Simulation summary

When a substitutional nitrogen impurity (N_O) in amorphous In-Ga-Zn-O of composition In:Ga:Zn = 4:1:1 (In–O bond distances of 2.04, 2.09 and 2.12 Å at this oxygen site before the defect is introduced) is calculated with HISS (remark: a learned potential made the glass; not checked against measurements, and a related check on crystals missed; a single hole may be bound too weakly; one site in one model), the effective correlation energy U is 0.68 eV.
We ran r2SCAN on r2SCAN+rVV10 geometries on reacted EtOH (split into C2H5O (on Y) and H (on O)) on bixbyite-phase Y2O3(111) after hydroxylation, with 3.1 OH/nm² in bridging positions (θ = 0.52 nm⁻²) (remark: other products may be lower) and found that its vacuum level (VL) shift due to the adsorbate, referenced to the adsorbate-free surface is 0.25 eV.
We ran LC-ωPBE-D3(BJ)/SMD//B3LYP-D4 on water-induced Si–Si bond scission in the SiF3-SiH2OH cluster model of silicon in aqueous solution (in neat water with 3 additional explicit waters, associative route) (remark: this method missed its lab check; the change with temperature is unreliable) and found that its per-bond log10 TST rate (rate in s⁻¹) in water alone at T = 80 °C is -4.2 and its per-bond log10 TST rate (rate in s⁻¹) in water alone at T = 160 °C is -2.6.
We ran optB86b-vdW on a bilayer of GaSe-type Ga2SeTe (Se-Ga-Ga-Te from the bottom) in AbbA AccA stacking (stacking sequence read from the bottom up, capital letters denote anions) (remark: not checked against measurements; sensitive to the choice of valence shells) and found that its relative stacking energy (reference: AbbA BaaB) is 77.82 meV per unit cell and its spacing of the atomic planes bounding the van der Waals gap is 4.012 Å.
When Ge-site Y in alpha-quartz GeO2 (charge 0, spin 1/2, about C1 symmetry, nucleus: Ge with 4 O at 1.74 Å, 3.69 Å from the atom with the most spin) is calculated with DD-PBE0 on HSE06 geometries (remark: a lower, rearranged state exists; the isotropic part lacks core polarization), the isotropic hyperfine coupling A_iso of the ⁷³Ge nucleus is 0.51 MHz and the b(⁷³Ge) (hyperfine tensor with A∥ = a + 2b) is -0.05 MHz.
We ran HSE06 on Al-site Zn in ordered Ga0.875Al0.125As (space group F-43m) (ordered alloy, chemical potentials referenced to the elemental phases) (remark: not checked against measurements) and found that its ΔH_f (E_F = E_VBM + E_g/2) is 0.70 eV, its thermodynamically stable charge state at E_F = E_VBM + E_g/2 is -1 e and its energy of formation for net charge -1 with the electron chemical potential at the VBM is 1.44 eV.
We ran harmonic transition-state theory on RPBE//rev-vdW-DF2 on HCHO(a) → HCO(a) + H(a) on Ir(111) precovered with 1.9 hexafluoroacetylacetonato ligands/nm² (1.61 nm² cell, hfac: hexafluoroacetylacetonate) (remark: the saddle is mainly another motion than the bond's breaking) and found that its log10 k_f(200 °C) in s⁻¹ is 7.4, its log10 k_f(300 °C) in s⁻¹ is 8.4, its log10 k_f(400 °C) in s⁻¹ is 9.1 and its common logarithm of the rate constant of the back reaction in s⁻¹ per site, at 300 °C and unit coverages is 1.6.
When the decomposition of adsorbed Ru(cyclo[C(CHCH3)CHCHCHCHCH])(1,3-cyclohexadiene) to adsorbed Ru(1,3-cyclohexadiene) and adsorbed cyclo[C(CHCH3)CHCHCHCHCH] on the (0001) surface of ruthenium (chd: 1,3-cyclohexadiene) is calculated with rev-vdW-DF2 (remark: this method missed its lab check; an adsorbate's ring lies on the surface, and has nearly left its metal; the barrier may be too low, as DFT didn't follow the whole path), the transition-state energy relative to the adsorbed reactant is 0.38 eV.
We ran r²SCAN on B bound to the Mo vacancy in MoP (space group P-6m2) (B with 3 P and 3 Mo neighbors) and found that its B vibrational energy ħω (lowest of three modes, frozen host lattice) is 39 meV, its ħω_2 of B in the frozen host (ω_1 ≤ ω_2 ≤ ω_3) is 70 meV and its energy of the highest of the three local vibrational modes of B in a frozen host lattice is 82 meV.
We ran harmonic transition-state theory on optB88-vdW//rev-vdW-DF2 on the reaction Al(N(CH3)2)2(Cp)* → Al(N(CH3)2)(Cp)* + N(CH3)2* on Al/Cu-terminated θ-CuAl2(101) (remark: the same calculation in rev-vdW-DF2 missed its lab check on barriers; the surface itself rearranges) and found that its log10 k_f(200 °C) in s⁻¹ is 10.1, its log10 k_f(300 °C) in s⁻¹ is 10.7 and its log10 k_f(400 °C) in s⁻¹ is 11.2.
When the etch step CF4(g) → CF3 (on 3 Mo) + F (on 1 Mo) (CF4 breaking its C-F bond) on clean (001)-oriented β-Mo2N slab (lateral cell area of 1.44 nm²) is calculated with RPBE//r2SCAN+rVV10 (remark: not checked against measurements; its electronic state is in doubt; r2SCAN+rVV10's magnetism here may be an artefact; the surface is metastable, as it has a lower form), the barrier height measured from the adsorbed state is 0.95 eV, the relative energy of the transition state, with the separated reactants as zero is 1.21 eV, the E_a,rev is 2.66 eV and the overall barrier (largest rise from any state to a later one) is 1.21 eV.
We ran RPBE//rev-vdW-DF2 on the reaction MoI* + H* → Mo* + HI* on Si-terminated Mo5Si3(110) (remark: this method puts whole depositions too far uphill) and found that its reaction energy for separately adsorbed reactants and products is 2.52 eV.
We ran rev-vdW-DF2 on the reaction Si(CH3)3(OCH(CH2N(CH3)2)(CH3))* → dmap* + Si(CH3)3* on Ni(111) (dmap: 1-dimethylamino-2-propoxide) and found that its transition-state O–Si bond length for the bond being broken is 2.02 Å, its modulus of the imaginary harmonic frequency of the transition structure on a rigid slab is 72 cm⁻¹, its q_ads(TS), net Bader charge is -0.17 e and its zero-point energy contribution to the forward activation barrier is -0.04 eV.
We ran optB86b-vdW on r2SCAN geometries on vacancy-assisted In migration in Ti3SiC2 (space group P6_3/mmc) (Si-site substitutional–vacancy pair, vacancy also on the Si site) (remark: the same calculation in r2SCAN missed its lab check) and found that its diffusion activation energy at constant vacancy concentration is 0.93 eV.
When Hf-site Y adjacent to Hf-site Ta in ordered Hf0.5Zr0.5O2 (space group Pc) (polar orthorhombic phase, Hf and Zr in alternate (001) planes, charge +1, spin 1/2, about C1 symmetry, nucleus: Ta with 7 O at 1.93 to 2.20 Å, part of the defect, 4.32 Å from the atom with the most spin) is calculated with HSE06 (remark: transition-metal guests' couplings missed their lab check; a lower, rearranged state exists; the PAW potential made test molecules' isotropic parts too large; the isotropic part lacks core polarization; in a test radical the isotropic part was over 25% off the all-electron value), the A(¹⁸¹Ta) principal component (smallest in magnitude) is -0.06 MHz, the ¹⁸¹Ta hyperfine matrix eigenvalue with the middle absolute value is 0.14 MHz and the ¹⁸¹Ta hyperfine tensor principal value of largest magnitude is 1.11 MHz.
We ran HSE06 on Al-site Ni in corundum (Al2O3) (charge -2, spin 1/2, about C1 symmetry, nucleus: Ni with 4 O at 1.97 to 2.24 Å, part of the defect and with the most spin) (remark: not checked against measurements) and found that its ⁶¹Ni quadrupole coupling constant is 97.2 MHz and its EFG asymmetry parameter η is 0.29.